{"compound": "tetragonal WSi2(110) on trigonal CaMg2N2(0001)", "method": "r2SCAN+rVV10 with HSE06 band edges", "remark": "this method failed a lab check: a barrier's change between two metals on one substrate", "electron barrier [eV]": 2.36, "hole barrier [eV]": 0.95}
{"compound": "Cu on GaP(110)", "method": "r2SCAN with HSE06 band edges", "remark": "this method failed a lab check: a barrier's change between two contacts on one III–V crystal; this method failed a lab check: a barrier's change between two nitrides or other such compounds on Si or Ge", "electron barrier [eV]": 1.23, "hole barrier [eV]": 1.00, "measured": "Cu on GaP: Schottky barrier for electrons = 1.2 eV (300 K, n-type; average where reported values spread)"}
{"compound": "crystalline Re/amorphous HfO2 gate stack", "method": "r2SCAN", "remark": "a learned potential made the glass", "work function of the parted electrode [eV]": 4.999, "unrelaxed work of separation [J/m²]": 2.043}
{"compound": "cubic PbSe(100) with a 6H SiC(10-10) overlayer", "method": "r2SCAN+rVV10", "shortest distance across [Å]": 2.01}